DFT results

Compound, Symmetry, Case, Functional, Remark, Substitution energy [eV]
moncheite (PtTe2), -, "point defect Pb_Pt, 1 in every 9 substituted", SevenNet-0 (machine-learned potential), -, 0.8
Ca4Cu, Pm-3m, "point defect Li_Cu, 1 in every 8 substituted", DFT-r2SCAN, -, 0.8
Pt3S2Se4, -, "point defect Te_Se (site 1 of 2) in a sheet, 1 in every 12 substituted", DFT-r2SCAN, -, 0.2
Nb2Ir2In, P4/mbm, "point defect Sn_In, 1 in every 6 substituted", DFT-HSE06, -, 0.1
A15 Ta3Au, Pm-3n, "point defect Ir_Au, 1 in every 8 substituted", DFT-HSE06, doubtful: it includes the strain energy of another functional's geometry, -2.2
Pd2NiSn4, R-3m, "point defect Sb_Sn (7-fold site), 1 in every 16 substituted", DFT-PBEsol, -, 0.2
Ba2ScAsO6, Fm-3m, "S substituting for O, 1 in 24", rMS-RPBEl, doubtful: it includes the strain energy of another functional's geometry, 4.0
TaNb2MoS8, P1, "point defect Fe_Nb (site 2 of 2), 1 in every 4 substituted", PET-OMat-S (machine-learned potential), doubtful: it includes the strain energy of another functional's geometry, 2.8
ZnHfN2, P3m1, "point defect C_N (6-fold site), 1 in every 18 substituted", DFT (LDA), doubtful: it includes the strain energy of another functional's geometry, 4.1
TaVAl6, P4/mmm, "point defect Ti_Ta, 1 in every 4 substituted", WC, doubtful: it includes the strain energy of another functional's geometry, -0.4
Al2PSb, Pmc2_1, "point defect Zn_Al (site 2 of 2), 1 in every 16 substituted", DFT-PBEsol, -, 0.7
W2MoS4Se2, P-6m2, "point defect Bi_Mo, 1 in every 4 substituted", BEEF-vdW, doubtful: it includes the strain energy of another functional's geometry, 5.9